monoclinic zirconium oxide in P21/c, Sr_Zr–Ta_Zr center, charge -2, spin 1/2, about C1 symmetry, nucleus: Zr with 7 O at 2.06 to 2.27 Å, 3.42 Å from the atom with the most spin
functional: PBEsol on HSE06 geometries
remark: hardly checked against measurements for such a metal; the isotropic part is numerically unsure by about 3 MHz; the isotropic part lacks core polarization
⁹¹Zr Fermi contact term A_iso: -12.6 MHz